Simulation summary

4H-SiC in P63mc, As on Si's site next to C on Si's site / HSE06 (remark: at or just beyond a band edge in HSE06) / (+1/−1) level relative to the valence band maximum: 3.15 eV / (+1/−1) level's depth below the conduction band minimum: -0.01 eV
metallic silver (Ag), vacancy-assisted diffusion of substitutional Mn on Ag sites / r²SCAN / 3D migration barrier: 0.63 eV / highest transition state energy for dopant hopping: 0.59 eV / activation energy of the diffusion coefficient: 1.47 eV / vacancy formation energy E_f: 0.86 eV / Eb (solute–vacancy, positive = attractive): 0.02 eV; vs measured: Ag (phase not stated): activation energy of diffusion = 179.6 kJ/mol, or 1.861 eV (for Mn, 849 to 1206 K, chemical diffusion, 0-8.5 at.% Mn)
Cr₃PdN in P4̄m2, no. 115, (100) face, terminated by CrPd over Cr₂N and, on the other side, terminated by Cr₂N over CrPd / r²SCAN / surface energy γ̄ (mean of top and bottom surfaces): 1.69 J m-2 / directionally averaged mean tensile surface stress f: 1.9 N/m
AgPtGaO₄ in Imma, no. 74, (001) face, terminated by half a plane of Ga over 2 O / r²SCAN / perpendicular relaxation of the outermost gallium atoms away from the slab's central plane: -0.16 angstrom
GaAlO3 in Pna21, (100) surface, ending in 2 O (out of Ga2Al2O3) over Ga2Al2O (out of Ga2Al2O3) and 6 O, from the bulk band edges / HSE06 / CBM depth below vacuum: 2.98 eV
InAl₃N₄ in Cm, no. 8, (010) face, terminated by InAl₃N₄ over InAl₃N₄, from the bulk band edges / HSE06 / CBM depth below vacuum: 2.48 eV
Mg₂SeS in P3m1, no. 156, Se vacancy, under the most favorable growth conditions for the defect / r2SCAN with HSE06 band edges / energy of defect formation with the Fermi level at the gap centre: 1.21 eV
CuGaSiSe₄ in I4̄, no. 82, (110) face, terminated by SiSe₂ over CuGaSe₂, from the bulk band edges / r²SCAN / CBM depth below vacuum: 3.88 eV
BiMgVO₅ in P2₁/c, no. 14, vanadium-site Mo / HSE06 (remark: further charges may be stable) / (+1/0) level relative to the valence band maximum: 3.17 eV / (+1/0) level's depth below the conduction band minimum: 1.22 eV
CaₓSr₁₋ₓSnO₃ (x = 0.625) in Pnma, no. 62, random solid solution / HSE06 / computed band gap Eg: 3.90 eV
CaNi₂O₄ in P2/c, no. 13, neutral O vacancy, 4g site at (0.3, 0.18, 0.59), under O-rich conditions / r2SCAN+U / E_f: 1.91 eV
TmNiAl₄ in Cmcm, no. 63, diffusion of interstitial Al, path: the easiest that leads in all three directions / r2SCAN on a learned potential's paths / activation energy for migration in all three dimensions: 2.36 eV